Q: What does hybrid DFT (HSE06) give for monoclinic BaBi2 [P21/m]?
A: The volume per atom is 37.9 Å³/atom.

Q: What does hybrid DFT (HSE06) give for tetragonal Mg2Pt9Pd [P4/mmm]?
A: The volume per atom is 15.0 Å³/atom.